{"compound": "one Sn atom replacing one Al atom 2.3 Å under the Al-terminated (001) face of theta-phase CuAl2", "method": "RPBE on rescaled rev-vdW-DF2 geometries", "remark": "the same calculation in rev-vdW-DF2 missed its lab check on pure metals", "substitutional defect formation energy with chemical potentials from solid α-Sn and solid Al [eV]": 0.84, "impurity segregation energy, E(this site) − E(same site type 4.7 Å deep) [eV]": 0.06}